First-principles data

Task: estimate the r2SCAN meta-GGA result for a (100)-oriented surface of Sr2NiO3Cl [P4/nmm, tetragonal] (film thickness 3.8 Å).
Answer: net magnetization 0.15 μB/atom

Task: estimate the HSEsol result for CrPd4Au4 [I4/mmm, tetragonal] (remark: not the ground state).
Answer: net magnetization 0.46 μB/atom

Q: What does r²SCAN+D3(BJ)-ATM give for VSiO3 [C2/c] (remark: not the ground state)?
A: The net magnetization is 0.60 μB/atom.

Q: What does HSE06 hybrid DFT give for a film, in (110) orientation, of Fe3PtNi2 (roughly 7 angstroms thick, using the ordered phase's crystallographic axes)?
A: The net magnetization is 1.94 μB/atom.

Q: What does mTASK give for BaCoTe2O8 [C2/m, monoclinic]?
A: The net magnetization is 0.25 μB/atom.

Q: What does HISS give for a (10-10)-oriented surface of Ti2CoGa3 [P63/mmc, hexagonal] (film thickness 13.0 Å)?
A: The net magnetization is 0.63 μB/atom.

Q: What does r²SCAN+rVV10 give for VSi2O6 [C2/c, monoclinic]?
A: The net magnetization is 0.11 μB/atom.

Q: What does DFT (PBEsol) give for a (11-20)-oriented surface of Co3Cu2Al2 [R3m, rhombohedral] (film thickness 5.2 Å)?
A: The net magnetization is 0.68 μB/atom.

Q: What does N12 give for CsCaMnCl6 [C2, monoclinic]?
A: The net magnetization is 0.44 μB/atom.

Task: estimate the r2SCAN meta-GGA result for a (110)-oriented surface of NbCr [Pm-3m, cubic] (film thickness 4.3 Å).
Answer: net magnetization 1.01 μB/atom

Q: What does r2SCAN meta-GGA give for a (100)-oriented surface of La3Mn2N5 [Immm, orthorhombic] (film thickness 3.6 Å) (remark: not the ground state)?
A: The net magnetization is 0.80 μB/atom.

Q: What does r²SCAN+rVV10 give for a freestanding sheet of Mg2MnI6 [P-31m, trigonal] (1L)?
A: The net magnetization is 0.56 μB/atom.